We ran r²SCAN+rVV10 on a free-standing (-101) slab of monoclinic (P21/c) Hf0.5Zr0.5O2 with 8 cation layers (1 HCl adsorbed on each side of the slab per 35 Å² cell, alternating Hf and Zr cation planes) (remark: not checked against measurements; sensitive to the arrangement of H) and found that its magnitude of the difference between its faces' vacuum levels is 0.00 eV and its change in ionisation energy from the bare film (from the bulk band edge, mean of both faces) is 1.41 eV.
When an isolated slab with 8 metal-atom layers built from bulk ferroelectric Pca21 ZrO2 in the (010) orientation (polar axis along c, 2 H2O adsorbed on each surface per 27 Å² cell) is calculated with PBEsol on r²SCAN+rVV10 geometries (remark: not checked against measurements; sensitive to the arrangement of H), the magnitude of the difference between its faces' vacuum levels is 0.00 eV.
We ran r²SCAN+rVV10 on a free-standing (110) slab of monoclinic (P21/c) HfO2 with 8 cation layers (surface loading of 5 H2O for every 38 Å² of each face) (remark: not checked against measurements; some molecules are loosely bound and turn easily; sensitive to the arrangement of H) and found that its magnitude of the difference between its faces' vacuum levels is 0.01 eV and its change in ionisation energy from the bare film (from the bulk band edge, mean of both faces) is 0.51 eV.